{"formula": "Ca2RhIrGe2", "sg": "Ibam", "xc": "r²SCAN", "occupation n_4d per Rh atom": 8.5, "normalized first moment of the occupied Rh 4d projected density of states about EF [eV]": -2.95, "occupation n_5d per Ir atom": 8.2, "normalized first moment of the occupied Ir 5d projected density of states about EF [eV]": -3.30, "occupation n_4s per Ge atom": 1.5, "normalized first moment of the occupied Ge 4s projected density of states about EF [eV]": -9.28}
{"formula": "Zn2CrN3", "sg": "Cmc21", "xc": "r²SCAN", "occupation n_3d per Zn atom": 9.9, "normalized first moment of the occupied Zn 3d projected density of states about EF [eV]": -6.60, "occupation n_3d per Cr atom": 4.2, "normalized first moment of the occupied Cr 3d projected density of states about EF [eV]": -3.83, "occupation n_2p per N atom": 4.4, "normalized first moment of the occupied N 2p projected density of states about EF [eV]": -3.97}
{"formula": "SrCa2ZnN", "sg": "P4/mmm", "xc": "r2SCAN+rVV10", "occupation n_3d per Zn atom": 10, "normalized first moment of the occupied Zn 3d projected density of states about EF [eV]": -7.13, "occupation n_2p per N atom": 4.9, "normalized first moment of the occupied N 2p projected density of states about EF [eV]": -1.91}
{"formula": "Tl4Sc3NpTe8", "sg": "R-3m", "xc": "r2SCAN+rVV10", "occupation n_5f per Np atom": 4.2, "VBM-referenced center of mass of the occupied Np 5f partial DOS [eV]": -1.08, "occupation n_5s per Te atom": 1.7, "VBM-referenced center of mass of the occupied Te 5s partial DOS [eV]": -11.38, "occupation n_5p per Te atom": 4.5, "VBM-referenced center of mass of the occupied Te 5p partial DOS [eV]": -2.88}
{"formula": "Sr2Te2S5", "sg": "P-1", "xc": "r2SCAN+rVV10", "occupation n_5s per Te atom": 1.8, "VBM-referenced center of mass of the occupied Te 5s partial DOS [eV]": -11.94, "occupation n_5p per Te atom": 3.5, "occupation n_3p per S atom": 4.8, "VBM-referenced center of mass of the occupied S 3p partial DOS [eV]": -2.75}
{"formula": "BaAu4In3", "sg": "P4/mmm", "xc": "r²SCAN", "occupation n_5p per In atom": 2.2, "normalized first moment of the occupied In 5p projected density of states about EF [eV]": -3.09}
{"formula": "Sc3Ir4Sn", "sg": "R-3m", "xc": "r²SCAN", "occupation n_3d per Sc atom": 1.9, "normalized first moment of the occupied Sc 3d projected density of states about EF [eV]": -3.23, "occupation n_5d per Ir atom": 8.1, "normalized first moment of the occupied Ir 5d projected density of states about EF [eV]": -3.27, "occupation n_5s per Sn atom": 1.3, "normalized first moment of the occupied Sn 5s projected density of states about EF [eV]": -9.18}
{"formula": "La4CoInBi", "sg": "Cmcm", "xc": "r²SCAN", "occupation n_5s per In atom": 1.3, "normalized first moment of the occupied In 5s projected density of states about EF [eV]": -4.98, "occupation n_5p per In atom": 2.4, "normalized first moment of the occupied In 5p projected density of states about EF [eV]": -0.78, "occupation n_6s per Bi atom": 1.6, "normalized first moment of the occupied Bi 6s projected density of states about EF [eV]": -10.59}